First-principles data

| compound | space group | system | method | remark | formation energy with Fermi level in mid gap [eV] | most stable charge with Fermi level in mid gap [e] |
|---|---|---|---|---|---|---|
| orthorhombic Ta2Bi2SrO9 | Cmc21, orthorhombic | Au(i) defect, Δμ_i = 0 for all elements, relative to the elemental phases | r2SCAN with HSE06 band edges | a lower state may be missing; not checked against measurements | 2.59 | 1 |